{"formula": "Ti2Mo", "sg": "P4/mmm, #123", "xc": "MACE-MPA-0 (machine-learned potential)", "mean atomic volume [A^3/atom]": 16.4}
{"formula": "LiAu2ZnAl", "sg": "P3m1, #156", "xc": "SevenNet-0 (machine-learned potential)", "ΔEf [eV atom⁻¹]": -0.44}